Calculated properties

[the study of doping limits (r2SCAN, against HSE06's band edges)] Ca18OsO19 [R-3]: p-type doping limit above the valence-band top = -0.97 eV, n-type doping limit below the conduction-band bottom = 3.63 eV
[DFT-r2SCAN] Fe3Al4 [No. 12], (2 0 -1) slab: surface energy = 1.91 J/m²
[r2SCAN+U+rVV10] CuS2O7 [No. 15]: computed band gap = 2.41 eV
[DFT-r2SCAN] V2Tc [No. 164]: magnetic moment = 0.00 μB per atom
[r2SCAN+rVV10] Hf2CI2 [No. 12], spin-unpolarized: formation energy = -0.96 eV per atom
[DFT-r2SCAN] Sr8InSn7O24 [No. 2], (0 1 1) slab: surface energy = 1.36 J/m²
[DFT-r2SCAN] KNiCu5AlAs2 [No. 160]: density = 6.17 g/cm³, energy above competing phases = 13 meV/atom, cohesive energy = 3.71 eV/atom, states at Fermi level = 0.25 per eV per atom
[DFT-r2SCAN] HgIr2Se4 [No. 11], (0 0 1) slab: surface energy = 0.26 J/m²